DFT results

[rVV10] Zr3S2Se4 [P3m1, #156]: bulk modulus K = 37 GPa
[DFT-PBEsol] HgMg3O4 [Pmmm, #47]: bulk modulus K = 150 GPa
[SevenNet-l3i5 (machine-learned potential)] Mg3LiSc8 [Cm, #8]: bulk modulus K = 49 GPa
[DFT-PBEsol] MgBeSe2 [I-42d, #122]: bulk modulus K = 61 GPa
[hybrid DFT (HSE06)] Al3Ni4Ru2Ge3 [I4/mmm, #139]: bulk modulus K = 190 GPa
[HISS] Zn2Ca2Eu [Cmmm, #65]: bulk modulus K = 23 GPa
[DFT-PBEsol] AlInSc2N4 [C2/m, #12]: bulk modulus K = 209 GPa
[GFN1-xTB (tight binding)] In4NPAs2 [P3m1]: bulk modulus K = 57 GPa
[rVV10] Zr3HfS2Se4Te2 [Cm, #8]: bulk modulus K = 31 GPa
[HISS] TaZnGaAl [I-4m2]: bulk modulus K = 141 GPa
[hybrid DFT (HSE06)] PtGdMgGe2 [I-4m2, #119]: bulk modulus K = 105 GPa
[PET-MAD-S 1.6 (machine-learned potential)] V6SiAs [Pm-3]: bulk modulus K = 175 GPa
[MACE-MPA-0 (machine-learned potential)] ZnCdMg2Se4 [R3m, #160]: bulk modulus K = 63 GPa
[PET-MAD-S 1.6+D3(BJ) (machine-learned potential)] LiNa2P [P6_3/mmc, #194]: bulk modulus K = 32 GPa
[PET-MAD-S 1.6+D3(BJ) (machine-learned potential)] YFI2 [P63/mmc]: bulk modulus K = 29 GPa
[DFT-PBEsol] Ir6MoV [Fm-3m, #225]: bulk modulus K = 364 GPa
[PET-MAD-S 1.6 (machine-learned potential)] K2CdSnS4 [I-42m]: bulk modulus K = 27 GPa
[DFT-PBEsol] Ti5Rh3 [P4/mmm]: bulk modulus K = 181 GPa
[DFT-PBEsol] β-SrGeP2O8: bulk modulus K = 82 GPa
[SevenNet-0 (machine-learned potential)] MoZnAl2 [I-4m2]: bulk modulus K = 150 GPa
[DFT-PBEsol] VTi3C2N2 [R-3m, #166]: bulk modulus K = 294 GPa
[PET-OMat-S (machine-learned potential)] Hg3BeTe3S [R3m, #160]: bulk modulus K = 39 GPa
[SevenNet-0 (machine-learned potential)] AgPS [Pnma, #62]: bulk modulus K = 36 GPa
[PET-OMAD-S (machine-learned potential)] SnRhIrHf [I-4m2, #119]: bulk modulus K = 200 GPa
[PET-OMat-S (machine-learned potential)] Zn4ScEu [Pmmm, #47]: bulk modulus K = 52 GPa
[MACE-MPA-0+D3(BJ) (machine-learned potential)] LiNa2Sb [F-43m, #216]: bulk modulus K = 35 GPa
[PET-MAD-S 1.6 (machine-learned potential)] Ga2Al2InAs5 [Imm2, #44]: bulk modulus K = 64 GPa
[PET-OMAD-S (machine-learned potential)] CsTlCu2BrCl3 [P1]: bulk modulus K = 10 GPa
[MACE-MPA-0 (machine-learned potential)] ZnLiNaSe2 [P3m1, #156]: bulk modulus K = 32 GPa
[PET-OMat-S (machine-learned potential)] MoNb2TiN4 [P3m1, #156]: bulk modulus K = 301 GPa
[PET-MAD-S 1.6 (machine-learned potential)] Zn4Au4Ca2SrBa [C2/m, #12]: bulk modulus K = 44 GPa
[SevenNet-l3i5 (machine-learned potential)] CaAl2Ge2O8 [P-3]: bulk modulus K = 87 GPa